Relaxed structures from a DFT study of these cases:
- C on O's site with added H near the interface of amorphous HfO2 on amorphous In3GaZn2O8
- C on O's site near the interface of amorphous HfO2 on amorphous In3GaZn2O8

They can include metastable forms and reference structures, such as a clean host or a free molecule. Learned potentials proposed many of the starting structures, and made any amorphous part.

A periodic cell (CGa10HHf40In30O159Zn20, charge +5), relaxed in r2SCAN:
261
Lattice="11 0 0 0 11 0 0 0 26.6804" pbc="T T T"
In 1.748 9.225 0.269
O 4.389 5.717 0.369
O 5.085 10.998 0.536
Ga 0.864 4.06 0.732
O 3.494 8.244 0.769
In 9.662 1.809 0.922
O 10.527 5.364 0.91
Zn 5.044 1.867 1.069
O 0.44 7.752 1.159
O 7.009 5.291 1.43
Zn 6.936 7.384 1.445
O 7.434 9.626 1.491
O 8.886 7.327 1.693
In 9.646 9.379 1.781
O 0.601 2.599 1.914
O 0.73 10.184 1.921
In 1.899 0.93 1.974
O 1.968 5.037 1.977
In 4.881 9.499 1.974
In 3.667 6.507 2.127
Zn 7.216 0.43 2.175
In 8.892 5.211 2.304
O 9.249 0.39 2.438
O 3.574 2.143 2.432
Zn 5.879 4.138 2.435
Ga 0.752 6.418 2.426
O 6.398 2.282 2.48
O 9.159 3.166 2.766
O 5.403 7.604 2.792
O 3.151 10.402 2.983
Zn 3.014 3.786 3.255
O 2.121 7.271 3.404
O 4.586 5.027 3.54
O 5.801 10.714 3.55
O 10.534 5.819 3.669
In 1.581 9.215 3.71
Zn 4.268 0.875 3.83
Zn 7.714 2.429 3.886
In 0.002 3.396 3.941
O 10.321 9.098 3.93
O 0.737 1.279 4.242
O 7.913 5.616 4.229
In 9.975 0.164 4.428
In 9.247 7.364 4.54
In 5.801 6.598 4.652
O 1.86 3.913 4.793
O 8.025 0.694 4.862
O 7.32 8.081 4.947
In 6.663 9.941 5.283
O 3.571 1.344 5.538
O 7.027 3.108 5.623
O 9.78 3.606 5.651
Ga 8.09 4.635 5.81
O 3.894 7.009 5.816
O 1.903 9.43 5.829
In 2.662 5.324 6.049
In 1.587 1.054 6.163
O 6.36 5.527 6.359
O 10.613 0.126 6.5
O 10.031 7.758 6.457
Ga 3.388 8.576 6.62
O 4.849 9.739 6.559
In 7.708 1.443 6.793
Zn 5.453 3.639 6.793
Zn 0.179 9.241 6.786
Ga 4.36 0.49 6.963
O 7.562 10.372 7.153
O 1.051 5.573 7.357
O 5.69 1.614 7.476
In 10.713 3.98 7.514
O 3.751 4.271 7.474
O 8.848 5.173 7.541
O 0.82 2.236 7.885
Ga 9.303 6.952 7.871
O 2.823 0.388 7.973
Zn 6.378 6.153 8.123
O 8.958 2.232 8.219
O 2.931 8.216 8.464
In 10.353 0.686 8.612
O 6.231 4.033 8.671
O 7.739 7.479 8.667
O 0.365 9.776 8.716
Zn 1.562 6.721 8.775
In 7.141 9.497 8.942
Zn 2.258 2.101 9.153
In 8.137 3.862 9.348
O 10.582 7.126 9.312
Zn 5.781 1.913 9.423
In 4.221 4.582 9.518
In 2.33 10.013 9.546
O 10.105 4.419 9.809
O 5.471 6.27 9.842
O 8.992 10.174 9.766
O 4.01 2.536 9.893
O 6.319 0.148 10.047
Ga 10.326 8.89 10.112
O 2.695 6.08 10.264
In 4.113 7.684 10.526
O 1.971 0.743 10.632
O 10.233 1.254 10.745
O 7.289 2.545 10.719
O 6.136 8.741 10.711
Ga 9.913 6.11 10.82
O 1.626 3.29 11.039
O 3.736 9.629 11.1
In 8.229 0.699 11.153
O 0.867 9.079 11.189
O 8.095 5.321 11.28
O 9.141 7.836 11.326
In 10.645 3.197 11.541
In 6.97 7.057 11.454
Ga 5.453 10.375 11.591
Zn 0.585 0.182 11.842
In 3.263 2.006 11.858
In 2.051 5.074 12.042
O 3.992 4.159 12.069
H 8.11 4.896 12.159
O 10.926 5.487 12.188
Zn 6.253 2.929 12.274
O 5.258 1.244 12.386
O 4.995 6.941 12.509
O 7.399 10.459 12.634
C 9.082 2.996 13.141
O 8.255 2.009 13.183
In 0.978 8.544 13.184
In 8.887 8.945 13.199
O 10.463 10.331 13.211
Ga 4.82 5.271 13.269
O 2.207 0.979 13.417
O 2.05 6.609 13.52
O 6.311 4.256 13.602
O 5.048 10.045 13.602
O 7.419 7.541 13.68
O 1.093 3.852 13.885
O 9.05 3.965 13.938
Zn 5.6 8.213 13.931
O 10.358 7.562 14.015
Hf 6.382 0.501 14.297
Hf 0.076 5.652 14.366
Zn 3.272 10.528 14.354
O 2.233 8.847 14.795
Hf 1.237 2.072 14.875
Zn 9.948 0.28 14.987
O 5.079 1.934 15.047
O 4.206 5.306 15.013
O 8.131 0.006 15.289
O 10.332 2.235 15.429
Zn 8.04 6.665 15.356
Hf 3.053 6.997 15.428
O 0.721 0.066 15.601
Hf 5.759 3.857 15.681
O 9.637 5.567 15.732
O 4.837 8.014 15.656
O 1.35 5.981 15.979
O 7.436 2.577 16.152
O 5.906 10.826 16.202
O 2.516 2.506 16.257
O 6.879 5.365 16.32
O 3.198 10.775 16.316
Hf 9.189 3.664 16.423
Hf 1.504 9.734 16.817
Hf 4.419 1.234 16.934
O 7.667 7.908 16.887
Hf 5.819 8.904 17.2
Hf 7.793 0.76 17.26
O 4.822 3.361 17.343
O 2.582 7.83 17.346
O 10.845 8.224 17.35
O 0.102 3.979 17.511
O 9.534 10.626 17.611
Hf 0.851 6.543 17.913
Hf 1.965 3.299 18.009
O 9.215 2.028 18.139
O 8.606 4.566 18.125
Hf 7.074 5.96 18.311
Hf 9.059 8.732 18.284
O 6.02 1.229 18.361
O 5.368 7.364 18.413
O 4.541 9.872 18.524
O 7.262 9.956 18.469
O 1.342 10.629 18.568
O 3.382 1.882 18.697
O 2.229 5.122 18.791
O 0.872 2.069 19.138
Hf 10.474 0.502 19.261
Hf 10.019 3.628 19.414
O 6.002 4.817 19.379
O 8.355 7.133 19.417
Hf 5.288 2.992 19.5
O 10.7 5.828 19.486
Hf 3.715 8.119 19.488
O 1.543 7.638 19.707
O 10.052 9.411 19.938
Hf 5.935 10.685 20.049
Hf 2.523 0.652 20.146
O 6.86 2.425 20.533
O 4.543 0.996 20.742
O 9.802 1.904 20.66
O 8.703 4.487 20.682
O 3.646 6.529 20.714
Hf 1.541 5.696 20.755
O 2.729 9.669 20.763
O 5.1 9.001 20.922
O 0.62 0.142 21.03
O 0.478 3.939 21.017
Hf 9.297 6.321 21.139
O 4.303 3.66 21.167
Hf 0.711 9.038 21.221
O 7.399 10.614 21.342
O 2.294 1.894 21.743
O 0.13 6.934 21.859
Hf 7.534 3.465 22.03
Hf 0.287 2.087 22.107
O 8.046 7.582 22.078
Hf 4.44 5.457 22.282
O 6.444 5.173 22.41
O 2.276 5.579 22.607
Hf 3.913 9.104 22.643
Hf 4.173 2.119 22.683
Hf 8.226 9.492 22.672
O 1.97 8.524 22.836
O 10.242 9.357 22.786
O 8.895 5.324 23.062
O 4.227 10.999 23.131
O 6.227 2.324 23.256
O 8.966 2.562 23.26
O 4.809 7.342 23.303
O 0.612 0.635 23.725
O 4.07 4.011 23.662
O 0.482 3.218 23.807
Hf 7.297 6.556 23.825
Hf 1.39 6.841 23.89
O 7.297 8.609 24.271
O 8.641 10.878 24.261
Hf 9.771 4.167 24.537
O 3.235 1.79 24.569
Hf 7.552 1.662 24.684
Hf 10.53 10.213 24.702
O 6.16 0.151 24.936
O 10.957 5.874 24.919
O 3.748 9.165 24.884
O 5.787 5.772 25.012
O 2.828 6.275 25.11
Hf 4.153 0.087 25.283
Hf 1.211 1.859 25.266
O 0.603 8.46 25.262
O 8.077 3.479 25.465
O 8.441 6.241 25.509
Hf 3.888 4.294 25.631
Hf 4.524 7.353 25.621
Hf 7.309 9.85 26.083
O 10.873 0.527 26.204
O 10.636 3.096 26.189
O 9.313 9.107 26.24
O 2.206 3.462 26.302
Zn 6.798 4.647 26.306
O 5.33 3.128 26.356
Hf 10.069 7.076 26.369
O 2.409 0.281 26.528
O 6.065 8.268 26.581
O 7.944 0.934 26.657

A periodic cell (CGa10HHf40In30O159Zn20, charge +5), relaxed in r2SCAN:
261
Lattice="11 0 0 0 11 0 0 0 26.6804" pbc="T T T"
In 1.744 9.252 0.282
O 4.403 5.745 0.371
O 5.1 0.009 0.519
Ga 0.855 4.085 0.749
O 3.491 8.265 0.758
In 9.652 1.835 0.936
O 10.524 5.387 0.903
Zn 5.056 1.876 1.073
O 0.438 7.774 1.149
O 7.021 5.319 1.425
Zn 6.933 7.4 1.439
O 7.438 9.653 1.499
O 8.884 7.347 1.608
In 9.648 9.387 1.79
O 0.618 2.617 1.923
O 0.735 10.196 1.93
In 1.894 0.946 2.008
O 1.971 5.077 1.957
In 4.874 9.523 1.961
In 3.667 6.533 2.128
Zn 7.248 0.456 2.197
In 8.905 5.258 2.313
O 9.283 0.398 2.429
O 3.587 2.153 2.429
O 6.432 2.308 2.435
Zn 5.892 4.152 2.414
Ga 0.756 6.45 2.429
O 9.184 3.204 2.723
O 5.405 7.637 2.77
O 3.157 10.417 2.981
Zn 3.026 3.813 3.222
O 2.126 7.303 3.387
O 4.596 5.043 3.49
O 5.792 10.757 3.51
O 10.533 5.88 3.671
In 1.579 9.236 3.719
Zn 4.257 0.9 3.839
Zn 7.747 2.499 3.843
In 0.013 3.377 3.949
O 10.314 9.086 3.917
O 7.929 5.641 4.218
O 0.763 1.258 4.262
In 9.993 0.144 4.446
In 5.802 6.612 4.612
In 9.267 7.376 4.619
O 1.865 3.936 4.733
O 8.048 0.758 4.768
O 7.322 8.101 4.902
In 6.674 9.969 5.19
O 3.626 1.286 5.579
O 6.987 3.149 5.559
O 9.752 3.601 5.61
O 3.897 6.988 5.716
Ga 8.079 4.662 5.807
O 1.934 9.44 5.814
In 2.622 5.332 6.038
In 1.644 0.957 6.184
O 6.356 5.553 6.302
O 9.956 7.815 6.55
O 10.682 10.995 6.485
Ga 3.414 8.525 6.587
O 4.931 9.675 6.613
In 7.717 1.512 6.702
Zn 5.442 3.616 6.747
Zn 0.296 9.135 6.918
Ga 4.415 0.44 7.015
O 7.683 10.425 6.961
O 0.992 5.495 7.31
O 3.746 4.231 7.375
O 5.744 1.587 7.502
In 10.693 3.872 7.516
O 8.818 5.172 7.53
O 0.883 2.135 7.881
Ga 9.253 6.92 7.936
O 2.874 0.272 7.999
Zn 6.192 6.151 8.049
O 9.024 2.281 8.061
O 2.77 8.066 8.278
In 10.329 0.61 8.487
O 6.179 4.136 8.629
In 7.122 9.51 8.646
O 7.587 7.488 8.674
Zn 1.471 6.62 8.792
O 0.414 9.734 8.881
Zn 2.253 1.898 9.255
In 8.098 3.848 9.331
O 10.54 7.057 9.308
In 4.203 4.479 9.42
Zn 5.824 1.815 9.48
In 2.464 9.803 9.526
O 8.958 10.045 9.57
O 10.19 4.295 9.72
O 5.249 6.466 9.724
O 4.052 2.438 9.867
O 6.294 10.909 9.912
O 2.598 5.666 10.188
Ga 10.333 8.85 10.209
O 10.18 1.244 10.488
O 7.373 2.35 10.537
O 4.195 9.338 10.69
O 2.198 0.471 10.752
Ga 9.822 5.939 10.799
In 3.693 7.366 10.837
In 8.199 0.529 10.906
O 8.036 5.323 10.895
In 6.946 7.053 10.92
O 1.707 8.205 10.964
O 1.704 3.008 11.086
O 9.196 7.664 11.275
In 10.664 3.079 11.366
Ga 5.507 10.231 11.559
Zn 0.576 0.379 11.724
O 6.892 8.96 11.686
In 3.517 1.881 11.876
H 6.84 3.442 12.016
O 10.64 9.701 11.988
In 2.038 4.798 12.076
O 4.037 4.037 12.151
O 10.82 5.182 12.2
O 5.421 0.994 12.337
O 5.111 6.844 12.482
O 8.015 0.063 12.949
In 1.126 8.396 12.922
O 10.828 1.687 12.985
C 7.195 3.675 13.024
In 8.846 8.876 12.961
Ga 4.816 5.213 13.242
O 8.25 3.18 13.441
O 2.17 6.462 13.444
O 2.561 1.011 13.556
O 5.099 9.929 13.656
O 6.494 4.438 13.801
Zn 9.142 1.448 13.857
O 10.502 7.564 13.899
Zn 5.744 8.113 13.894
O 1.213 3.913 14.012
O 7.591 7.906 14.209
Hf 6.257 0.483 14.251
Hf 0.128 5.694 14.31
Zn 3.304 10.405 14.341
Hf 1.165 2.017 14.631
O 2.267 8.755 14.661
O 4.242 5.273 14.991
O 5.158 2.021 15.111
O 9.44 5.27 15.277
O 8.096 0.493 15.401
Hf 3.062 6.991 15.385
O 0.661 10.833 15.364
O 10.257 2.236 15.52
Zn 8.044 6.662 15.512
O 4.833 7.973 15.664
Zn 9.972 0.247 15.922
Hf 5.635 3.953 15.935
O 1.288 6.066 15.98
O 2.375 2.301 16.233
O 5.859 10.827 16.222
O 3.174 10.659 16.316
O 7.341 2.83 16.445
O 6.724 5.515 16.461
Hf 9.205 3.703 16.552
Hf 1.491 9.682 16.805
Hf 4.264 1.209 16.896
O 7.633 7.921 17.081
Hf 5.778 8.921 17.198
O 2.541 7.859 17.326
Hf 7.619 0.935 17.388
O 4.471 3.46 17.409
O 10.759 8.223 17.421
O 0.102 4.067 17.522
O 9.435 10.708 17.672
Hf 1.988 3.297 17.924
Hf 0.858 6.564 17.951
O 8.709 4.811 18.117
O 9.171 2.113 18.219
O 5.847 1.306 18.347
Hf 7.059 6.054 18.416
Hf 9.003 8.77 18.398
O 5.338 7.407 18.482
O 4.505 9.889 18.546
O 7.206 10.061 18.531
O 1.247 10.68 18.498
O 3.297 1.83 18.69
O 2.211 5.127 18.797
O 0.83 2.155 19.137
Hf 10.44 0.582 19.329
O 5.979 4.773 19.317
Hf 5.178 3.006 19.545
Hf 10.081 3.722 19.469
O 8.358 7.21 19.549
Hf 3.702 8.156 19.527
O 10.719 5.864 19.552
O 1.544 7.67 19.725
O 10.02 9.509 19.996
Hf 5.877 10.71 20.092
Hf 2.475 0.686 20.178
O 6.796 2.419 20.519
O 9.784 1.978 20.714
O 8.658 4.524 20.654
O 3.646 6.549 20.744
O 4.486 1.045 20.761
Hf 1.565 5.725 20.779
O 2.689 9.715 20.773
O 0.594 0.192 21.047
O 5.064 9.034 20.955
O 0.455 3.994 21.085
O 4.25 3.709 21.197
Hf 9.312 6.328 21.214
Hf 0.688 9.07 21.258
O 7.34 10.631 21.386
O 2.263 1.937 21.769
O 0.145 6.978 21.89
Hf 7.524 3.461 22.008
O 8.062 7.603 22.129
Hf 0.263 2.13 22.173
Hf 4.436 5.5 22.338
O 6.443 5.184 22.399
O 2.274 5.613 22.638
Hf 4.145 2.155 22.714
Hf 3.889 9.14 22.684
Hf 8.208 9.523 22.704
O 10.233 9.39 22.805
O 1.955 8.568 22.859
O 4.205 0.037 23.14
O 8.894 5.327 23.061
O 6.212 2.355 23.247
O 8.956 2.591 23.27
O 4.801 7.38 23.318
O 0.599 0.671 23.747
O 4.062 4.037 23.689
O 0.475 3.257 23.848
Hf 7.296 6.573 23.841
Hf 1.38 6.874 23.919
O 7.282 8.63 24.291
O 8.634 10.912 24.265
O 3.221 1.819 24.585
Hf 9.753 4.2 24.575
Hf 7.538 1.69 24.69
Hf 10.517 10.239 24.727
O 6.151 0.177 24.923
O 10.951 5.9 24.925
O 3.743 9.196 24.89
O 5.774 5.793 25.004
O 2.823 6.305 25.128
Hf 4.146 0.119 25.297
Hf 1.203 1.879 25.303
O 0.6 8.493 25.269
O 8.06 3.499 25.48
O 8.446 6.232 25.493
Hf 4.522 7.381 25.635
Hf 3.874 4.321 25.658
Hf 7.297 9.889 26.101
O 10.871 0.543 26.226
O 10.623 3.111 26.207
O 9.301 9.138 26.228
O 2.195 3.485 26.316
Zn 6.78 4.667 26.314
O 5.318 3.143 26.354
Hf 10.056 7.109 26.382
O 2.409 0.309 26.54
O 6.059 8.297 26.587
O 7.94 0.957 26.651

A periodic cell (CGa10HHf40In30O159Zn20, charge +5), relaxed in r2SCAN:
261
Lattice="11 0 0 0 11 0 0 0 26.6804" pbc="T T T"
In 1.741 9.209 0.251
O 4.382 5.698 0.352
O 5.08 10.968 0.514
Ga 0.859 4.044 0.72
O 3.485 8.223 0.755
In 9.655 1.792 0.916
O 10.523 5.348 0.902
Zn 5.054 1.841 1.044
O 0.435 7.737 1.139
O 7.006 5.276 1.437
Zn 6.936 7.372 1.436
O 7.429 9.599 1.484
O 8.885 7.308 1.668
In 9.648 9.357 1.769
O 0.609 2.578 1.905
O 0.735 10.16 1.91
In 1.9 0.905 1.958
O 1.972 5.023 1.954
In 4.877 9.473 1.958
In 3.673 6.484 2.118
Zn 7.223 0.401 2.168
In 8.895 5.197 2.301
O 9.256 0.365 2.43
O 3.581 2.114 2.414
Zn 5.888 4.098 2.425
Ga 0.754 6.402 2.405
O 6.398 2.246 2.471
O 9.165 3.146 2.752
O 5.402 7.582 2.786
O 3.151 10.377 2.973
Zn 3.016 3.765 3.22
O 2.124 7.248 3.39
O 4.594 4.993 3.517
O 5.804 10.684 3.534
O 10.543 5.807 3.656
In 1.585 9.189 3.708
Zn 4.276 0.851 3.806
Zn 7.734 2.388 3.864
In 0.004 3.36 3.932
O 10.331 9.061 3.909
O 0.728 1.231 4.235
O 7.938 5.571 4.237
In 9.982 0.104 4.432
In 5.819 6.541 4.634
In 9.277 7.329 4.555
O 8.041 0.648 4.841
O 1.861 3.881 4.75
O 7.339 8.028 4.913
In 6.67 9.882 5.246
O 3.584 1.249 5.537
O 7.06 3.062 5.598
O 9.831 3.604 5.661
Ga 8.131 4.587 5.815
O 3.91 6.936 5.799
O 1.914 9.387 5.84
In 2.627 5.295 6.024
In 1.606 0.975 6.127
O 6.371 5.46 6.345
O 10.653 0.038 6.524
O 10.052 7.757 6.469
O 4.867 9.644 6.529
Ga 3.396 8.493 6.624
Zn 5.47 3.573 6.708
In 7.696 1.385 6.774
Ga 4.397 0.384 6.941
Zn 0.244 9.182 6.89
O 7.518 10.329 7.12
O 3.718 4.082 7.325
O 1.085 5.569 7.392
O 5.682 1.554 7.467
In 10.774 3.955 7.544
O 8.88 5.15 7.553
O 0.901 2.179 7.85
Ga 9.268 6.953 7.858
O 2.881 0.27 7.994
O 8.969 2.243 8.123
Zn 6.298 6.156 8.081
O 2.935 8.159 8.43
O 7.649 7.472 8.522
In 10.359 0.697 8.566
O 6.192 3.957 8.645
Zn 1.512 6.737 8.895
In 7.071 9.428 8.906
O 0.394 9.784 8.9
Zn 2.439 1.956 8.98
In 8.158 3.876 9.281
In 4.186 4.541 9.309
O 10.521 7.129 9.298
Zn 5.827 1.918 9.398
In 2.365 9.957 9.617
O 8.949 10.152 9.624
O 5.287 6.309 9.746
O 10.278 4.259 9.816
O 4.018 2.531 9.935
O 6.317 0.101 10.015
O 2.58 5.602 10.159
Ga 10.243 8.894 10.189
O 10.147 1.388 10.594
In 3.907 7.62 10.624
O 1.986 0.901 10.667
O 7.398 2.484 10.682
Ga 9.804 6.016 10.724
O 6.208 8.67 10.801
O 8.082 5.272 10.889
O 1.804 8.078 10.889
In 8.227 0.588 11.03
O 3.828 9.753 11.086
O 9.041 7.733 11.234
In 6.896 6.835 11.379
Ga 5.529 10.284 11.574
In 10.159 3.183 11.727
Zn 0.494 0.431 11.77
In 3.547 1.779 11.892
O 10.76 9.633 11.922
In 1.869 4.979 12.004
Zn 6.456 3.004 12.226
O 10.808 5.402 12.163
O 3.619 3.916 12.287
O 5.52 1.197 12.37
O 4.894 6.808 12.477
O 7.78 10.502 12.744
In 1.23 8.331 12.858
In 9.001 8.782 13.051
O 10.736 1.403 13.226
Ga 4.568 5.158 13.278
C 8.779 3.166 13.394
O 2.604 0.923 13.518
O 7.927 2.218 13.549
O 2.067 6.421 13.533
O 5.242 9.97 13.537
O 6.126 4.257 13.559
O 7.463 7.456 13.645
O 0.977 3.791 13.745
O 10.528 7.588 13.913
Zn 5.65 8.084 13.883
Hf 6.455 0.522 14.283
O 9.04 4.021 14.285
Hf 0.047 5.653 14.393
Zn 3.446 10.346 14.368
Hf 1.247 1.927 14.607
O 2.252 8.785 14.63
Zn 9.819 0.515 14.715
O 5.116 1.941 15.043
O 4.209 5.326 15.091
O 8.149 0.119 15.374
Zn 8.03 6.718 15.362
Hf 3.029 7 15.435
O 0.552 10.984 15.411
O 4.817 8.044 15.601
Hf 5.729 3.852 15.671
O 10.376 2.31 15.785
O 9.697 5.773 15.868
O 1.354 5.904 15.963
O 2.38 2.441 16.179
O 5.863 10.824 16.161
O 7.386 2.644 16.295
O 7.02 5.278 16.319
O 3.114 10.735 16.281
H 10.536 1.89 16.645
Hf 9.034 3.885 16.561
Hf 1.379 9.735 16.735
Hf 4.337 1.229 16.874
O 7.594 7.912 16.906
Hf 5.762 8.948 17.169
Hf 7.755 0.83 17.308
O 4.692 3.38 17.288
O 2.481 7.856 17.279
O 10.772 8.227 17.342
O 0.042 4.141 17.581
O 9.484 10.669 17.671
Hf 1.936 3.32 17.908
Hf 0.733 6.479 17.866
O 9.196 2.092 18.176
O 5.931 1.24 18.327
O 8.557 4.664 18.275
Hf 6.996 6.038 18.312
Hf 9.011 8.761 18.297
O 5.284 7.373 18.359
O 4.478 9.885 18.5
O 7.201 9.975 18.459
O 1.278 10.647 18.483
O 3.321 1.897 18.654
O 2.192 5.148 18.746
O 0.815 2.099 19.049
Hf 10.444 0.515 19.286
O 5.93 4.83 19.317
O 8.289 7.166 19.436
Hf 3.636 8.127 19.446
Hf 5.227 3 19.458
Hf 10.041 3.655 19.472
O 10.657 5.85 19.535
O 1.493 7.641 19.68
O 10.015 9.407 19.95
Hf 5.886 10.677 20.033
Hf 2.496 0.648 20.096
O 6.818 2.444 20.486
O 4.5 1.003 20.706
O 9.802 1.911 20.694
Hf 1.528 5.716 20.727
O 3.616 6.546 20.693
O 2.69 9.667 20.72
O 8.725 4.477 20.762
O 5.058 8.997 20.885
O 0.614 0.139 21.002
O 0.507 3.93 21.012
O 4.278 3.663 21.146
Hf 9.264 6.34 21.159
Hf 0.684 9.027 21.209
O 7.351 10.623 21.331
O 2.279 1.881 21.706
O 0.107 6.941 21.871
Hf 7.482 3.448 22.011
Hf 0.294 2.084 22.117
O 8.001 7.603 22.078
Hf 4.416 5.457 22.26
O 6.425 5.173 22.388
O 2.261 5.589 22.585
Hf 3.896 9.089 22.619
Hf 4.147 2.111 22.659
Hf 8.194 9.513 22.667
O 1.955 8.521 22.816
O 10.212 9.369 22.774
O 8.878 5.372 23.096
O 4.214 10.985 23.103
O 6.193 2.31 23.244
O 8.915 2.581 23.268
O 4.806 7.339 23.284
O 4.047 4.006 23.637
O 0.6 0.631 23.715
O 0.46 3.215 23.805
Hf 7.271 6.566 23.822
Hf 1.367 6.836 23.878
O 7.281 8.62 24.271
O 8.623 10.893 24.255
O 3.215 1.777 24.54
Hf 9.742 4.164 24.535
Hf 7.522 1.672 24.692
Hf 10.508 10.207 24.694
O 6.143 0.146 24.922
O 10.938 5.868 24.916
O 3.732 9.154 24.866
O 5.761 5.755 24.994
O 2.813 6.267 25.092
O 0.589 8.459 25.243
Hf 4.139 0.075 25.258
Hf 1.198 1.849 25.264
O 8.068 3.475 25.492
O 8.402 6.248 25.527
Hf 3.886 4.28 25.611
Hf 4.504 7.343 25.612
Hf 7.289 9.845 26.078
O 10.864 0.516 26.197
O 10.627 3.083 26.184
O 9.3 9.104 26.227
O 5.328 3.101 26.324
O 2.202 3.449 26.285
Zn 6.789 4.664 26.303
Hf 10.048 7.065 26.363
O 2.403 0.272 26.511
O 6.052 8.25 26.571
O 7.927 0.922 26.658
